Calculated properties

fluorinated α-Al2O3 (0001) surface with an F coverage of 10.2 nm⁻², top Al atom (originally bonded to 3 F and 3 O) carrying 2 CF3COO (the surface has 2 F fewer), rebuilt surface structure, A_cell = 1.37 nm² by r2SCAN+rVV10 (remark: the surface has many rebuilt forms, and lower ones may exist) => atoms-in-molecules (AIM) Bader charge of Al 2.61 e, total Bader charge on the ligands -1.73 e, outward relaxation of the Al atom 0.09 Å, d_min(Al–surface) 1.76 Å, number of unbroken bonds between the Al atom and the surface 4